Calculated properties

Task: estimate the HSE06-D3(BJ)//r2SCAN+rVV10 result for the etch step (*Ge)2(*GeCl)GeCl + Cl2(g) → (*Ge)2GeCl2 + *GeCl2 (Cl2 breaking the Ge-Ge dimer bond) on Ge(100)-(2×1), with one Cl on each dimer atom (1.28 nm² cell) (remark: r2SCAN+rVV10 missed its lab check on barriers; a lower path may exist; its electronic state is in doubt).
Answer: activation barrier (from the adsorbed state) 1.61 eV, transition-state energy (relative to the separated reactants) 1.41 eV, reverse barrier 3.01 eV and overall barrier (largest rise from any state to a later one) 1.61 eV

Task: estimate the PBEsol at r2SCAN's lattice result for C at the N position in sinoite (Si<sub>2</sub>N<sub>2</sub>O) (charge +1, C1 symmetry, atom: the defect's C, with 3 Si as neighbours).
Answer: single-atom (Einstein) wavenumber (stiffest axis, with all other atoms held) 869 cm-1

Task: estimate the HSE06 ΔSCF on r2SCAN+rVV10 geometries result for a Xe atom (no bond to the surface) of reacted XeF2 (split into Xe (with no bond to the surface) and 2 × F (on Zr)) on monoclinic ZrO<sub>2</sub>(-111) hydroxylated to 4.5 bridged OH groups/nm² (adsorbate coverage of 0.75 per nm²) (remark: its lab check passed, but had no case like this; other products may be lower).
Answer: core-level Xe 3d5/2 binding energy (from the vacuum level of the adsorbate-free surface, calibrated to one measured line) 675.07 eV

Task: estimate the RPBE on r2SCAN geometries result for the superlattice intrinsic stacking fault on (111) in Ni3Si [Pm-3m] (with a shift of 1/3[-1-12]) (remark: the same calculation in r2SCAN missed its lab check).
Answer: fault energy 377 mJ/m²

Q: What does harmonic transition-state theory on rev-vdW-DF2 give for the reaction NO* → N* + O* on Al/Sc-terminated Al3Sc(111) (remark: this method missed its lab check on barriers)?
A: The log10 of the forward rate constant in s⁻¹ (200 °C) is 11.1, the log10 of the forward rate constant in s⁻¹ (300 °C) is 11.5, the log10 of the forward rate constant in s⁻¹ (400 °C) is 11.8 and the log10 of the backward rate constant in s⁻¹ (300 °C, per site at unit coverages) is -19.3.

Task: estimate the ωB97X-D3(BJ) result for gaseous HfCl3(OSiMe3) (name: trichloro(trimethylsiloxo)hafnium).
Answer: Hirshfeld charge on the Hf atom 0.72 e, Hirshfeld charge on each Cl atom -0.20 e and Hirshfeld charge on the trimethylsiloxo ligand -0.13 e

Task: estimate the harmonic transition-state theory on r2SCAN+rVV10//rev-vdW-DF2 result for bond scission in adsorbed CCHCHCHCHC to give 2 CHCHC* on Ru(10-15) (remark: the same calculation in rev-vdW-DF2 missed its lab check on barriers).
Answer: log10 of the forward rate constant in s⁻¹ (200 °C) 5.8, log10 of the forward rate constant in s⁻¹ (300 °C) 7.0, log10 of the forward rate constant in s⁻¹ (400 °C) 7.9 and log10 of the backward rate constant in s⁻¹ (300 °C, per site at unit coverages) 4.0

Task: estimate the r2SCAN+rVV10 result for the etch step (*Si)(*SiH)SiF2 + HF(g) → (*Si)SiF3 + *SiH2 (HF breaking the Si-Si chain bond; once the site has reacted with 1 HF) on slab of Si(110) whose top-layer atoms are each capped with one H (simulation cell of 1.25 nm²) (remark: not checked against measurements).
Answer: adsorption energy before reaction (negative if bound) -0.27 eV, reaction energy (from the separated reactants to the product) -0.77 eV and reaction energy (from the separated reactants to the product, at the best site found) -0.92 eV

Q: What does harmonic transition-state theory on r2SCAN+rVV10//rev-vdW-DF2 give for the splitting of adsorbed CNH<sub>2</sub> into adsorbed CNH and one hydrogen adatom on the silicon-terminated (210) face of TiSi (axis lengths b < c < a) (remark: the same calculation in rev-vdW-DF2 missed its lab check on barriers)?
A: The log10 of the forward rate constant in s⁻¹ (200 °C) is 2.6, the log10 of the forward rate constant in s⁻¹ (300 °C) is 4.5, the log10 of the forward rate constant in s⁻¹ (400 °C) is 5.9 and the log10 of the backward rate constant in s⁻¹ (300 °C, per site at unit coverages) is 6.4.

Q: What does transition-state theory on HSE06-D3(BJ)//r2SCAN+rVV10 give for 1-hexene adsorbed on amorphous HfO2 with 6.7 OH per nm² (1.19 nm² cell) (remark: not checked against measurements; one patch of a glass that a learned potential made)?
A: The Arrhenius activation energy of molecular desorption (250 °C) is 0.92 eV, the log10 of the rate constant of molecular desorption in s⁻¹ (150 °C) is 5.9, the log10 of the rate constant of molecular desorption in s⁻¹ (250 °C) is 8.0, the log10 of the rate constant of molecular desorption in s⁻¹ (350 °C) is 9.4 and the log10 of the rate constant of molecular desorption in s⁻¹ (450 °C) is 10.4.

Task: estimate the RPBE result for the Σ7 (21-30)[0001] symmetric tilt grain boundary in hcp Ti (remark: not checked against measurements; a lower structure may exist; the work of separation may be too high; may not be converged; may depend on the cell's size; the boundary is a wide layer).
Answer: work of separation 3.18 J/m²

Task: estimate the transition-state theory with Eckart tunneling on PW6B95-D3(BJ)//ωB97X-D3(BJ) result for the gas-phase silylation Ru(EtCp)2 + SiH4 → Ru(EtCp)(SiH3) + EtCpH (EtCpH: 1-ethylcyclopentadiene) (remark: not checked against measurements; in ωB97M-V at 300 °C it's limited by the products' separation, so only an upper bound).
Answer: log10 of the rate constant in cm³ molecule⁻¹ s⁻¹ (100 °C, high-pressure limit) -47.9, log10 of the rate constant in cm³ molecule⁻¹ s⁻¹ (200 °C, high-pressure limit) -38.9, log10 of the rate constant in cm³ molecule⁻¹ s⁻¹ (300 °C, high-pressure limit) -33.1 and log10 of the rate constant in cm³ molecule⁻¹ s⁻¹ (400 °C, high-pressure limit) -29.0

Q: What does vdW-DF2 give for AlMe2Cl adsorbed on W(110), with half a layer of O in threefold hollows (2×1) (coverage 0.88 × 10¹⁴ cm⁻², molecular state) (remark: not checked against measurements; counts from the monomer, though the vapour can be largely dimers; at best metastable, as a reacted form is lower in r2SCAN+rVV10)?
A: The adsorption energy (negative if bound) is -1.31 eV.

Task: estimate the r2SCAN+rVV10 result for a 6-atom Co cluster on Mo(110) (unreacted with the surface) (remark: this method missed its lab check; its magnetic state differs between methods).
Answer: energy of the heaped or upright form less the flat-lying form 1.04 eV

Q: What does ωB97M-V//ωB97X-D3(BJ) give for the gas-phase dissociative electron attachment e⁻ + SiMe2(OSiMe3) → SiMe2⁻ + OSiMe3 (remark: not checked against measurements)?
A: The thermochemical threshold energy at 0 K is 4.09 eV.

Q: What does ωB97M-V//ωB97X-D3(BJ) give for the reactant complex of the gas-phase reaction Ru(EtCp)2 + Si(OH)(NH2)3 → Ru(OSi(NH2)3)(EtCp) + EtCpH (singlet; second reactant: a molecular model of a silanol on nitride; surface modeled: silicon nitride; EtCpH: 1-ethylcyclopentadiene) (remark: not checked against measurements)?
A: The enthalpy at 298 K relative to the separated reactants is -34.6 kJ/mol.

Q: What does rev-vdW-DF2 give for the surface reaction CH<sub>2</sub>CH(ads) + O(ads) → C<sub>2</sub>H<sub>2</sub>(ads) + OH(ads) on Ni(111) (remark: not checked against measurements)?
A: The reaction energy (each species adsorbed separately) is -0.46 eV.

Q: What does scalar-relativistic ωB97M-V give for an isolated Si⁰–Ru⁰ atom pair (lowest state found, E(AB) − E(A) − E(B)) (remark: not checked against measurements)?
A: The interaction energy (1.1 Å apart) is 58.82 eV, the interaction energy (1.2 Å apart) is 34.99 eV, the interaction energy (1.3 Å apart) is 20.23 eV, the interaction energy (1.4 Å apart) is 10.95 eV, the interaction energy (1.5 Å apart) is 5.064 eV and the interaction energy (1.6 Å apart) is 1.341 eV.

Task: estimate the r2SCAN + SOC + Boltzmann transport with a constant mean free path result for the Pd-Be compound PdBe<sub>12</sub> [#139] (r2SCAN-relaxed structure) (remark: the same calculation in r2SCAN missed its lab check).
Answer: apparent carrier density from the size of the mean Hall coefficient at 295 K 2.27 ×10²² cm⁻³ and Hall mobility at 295 K per nm of mean free path 1.32 cm²/(V s)

Q: What does rev-vdW-DF2 give for the reaction Ni(CO)* → Ni* + CO* on Ni-terminated δ-Ni2Si(100) (axes b < a < c) (remark: this method missed its lab check)?
A: The activation barrier from the adsorbed reactant is 0.47 eV.

Task: estimate the LAK on r2SCAN geometries result for a Zn atom (neighbours O at 1.94, 1.96, 2.00 and 2.21 Å; nearest metal Ga at 3.08 Å; 2.61 Å from the defect) at interstitial H (charge +1; as a hydroxyl; nearest metals Zn at 2.6 Å, In at 2.6 Å, In at 2.7 Å, Ga at 3.3 Å and Ga at 3.6 Å) in underdense amorphous InGaZnO<sub>4</sub> of density 4.75 g/cm³ (remark: such values missed their lab check; a learned potential made the glass; includes a lasting rearrangement of the glass; the sign means little, as η is near 1).
Answer: quadrupole coupling C_Q of ⁶⁷Zn 14.7 MHz and field-gradient asymmetry η 0.99

Q: What does HISS give for interstitial-type O defect near the boundary of non-crystalline Al<sub>2</sub>O<sub>3</sub> on non-crystalline InGaZnO<sub>4</sub> (d = 0.5 Å from interface 1 into a-InGaZnO<sub>4</sub>, bonding: 1 O (q = +2), 2 Ga + 1 Zn (q = -2)) (remark: one site in one model; includes a wider rearrangement of the stack; the defect moves or rebonds away from this site; not converged with the cell's size; the same calculation in HSE06 missed its lab check)?
A: The transition level above valence band of amorphous InGaZnO4 (0/-2) is 2.09 eV.

Task: estimate the DFT (PBEsol) result for Ca3Pd [Pnma] (r2SCAN structure, axes c < a < b).
Answer: product ρλ of resistivity and mean free path (constant mean free path, along a) 28.8 ×10⁻¹⁶ Ω m², product ρλ of resistivity and mean free path (constant mean free path, along b) 38.0 ×10⁻¹⁶ Ω m², product ρλ of resistivity and mean free path (constant mean free path, along c) 24.8 ×10⁻¹⁶ Ω m² and product ρλ of resistivity and mean free path (constant mean free path, from the conductivity's mean over directions) 29.6 ×10⁻¹⁶ Ω m²

Q: What does transition-state theory on HSE06-D3(BJ)//r2SCAN+rVV10 give for the reaction CH3* + H* → CH4(g) (recombinative desorption) at the two atoms of the upper terrace's last dimer (Ge-CH3 and Ge-H) on otherwise clean Si(001)-2×1 with rebonded SB steps (4.73 nm² cell) (remark: r2SCAN+rVV10 missed its lab check on barriers; a higher saddle may lie on the way; other bonds change too; the steps were kept buckled, though a level form with spins is lower in some methods; the surface rearranged as it relaxed)?
A: The log10 of the rate constant of crossing the barrier in s⁻¹ (400 °C) is -2.7, the log10 of the rate constant of crossing the barrier in s⁻¹ (600 °C) is 1.0, the log10 of the rate constant of crossing the barrier in s⁻¹ (800 °C) is 3.4 and the log10 of the rate constant of crossing the barrier in s⁻¹ (1000 °C) is 5.0.